First-principles data

## MgLu intermetallic [Pm3̄m], using the MgY cell parameters
CHGNet 0.3.0 (machine-learned potential) results
G_Hill: 8.76 GPa
Young's modulus (Voigt–Reuss–Hill average): 24.52 GPa
C11: 43.63 GPa
C12: 39.01 GPa
C44: 19.50 GPa
ν (Hill average): 0.399

## Ge₂SbGaTe₅ [P3m1], (0001) in-plane biaxial strain of -1.6%
rev-vdW-DF2 results
remark: doubtful
DOS near EF (about ±0.2 eV): 0.335 states/eV per atom
total energy per atom referenced to zero strain: 3.348 meV per atom